DFT results

Within HISS, Sb4Se7Sn (P-3m1, No. 164) is found to have a theoretical band gap Eg of 0.4 eV.

Within DFT-r2SCAN, zincblende MgSe ((001) plane strained biaxially by +3%, remaining dimensions unchanged) is found to have a static εr of 7.

Within DFT-r2SCAN, Hg2Se3TeZn2 (Cm, No. 8) (-1.2% isotropic strain within the (001) plane) is found to have a d_max from Se to its first coordination shell of 2.661 angstrom and a lattice strain perpendicular to the (001) planes of 1.408 %.

Within DFT-r2SCAN, As3Mg2PPbSn (P1, No. 1) is found to have a theoretical smallest valence-to-conduction band gap at the same k-point of 0.648 eV.